Calculated properties

Within r²SCAN+rVV10, one N atom on free-standing graphene with a divacancy whose 4 rim atoms each carry one H (remark: an electronic state is unsure; a trap on the path costs more to leave; assumes that the spin changes freely) is found to have a zero-point correction to the barrier to pass through the sheet from where it lands of -0.05 eV.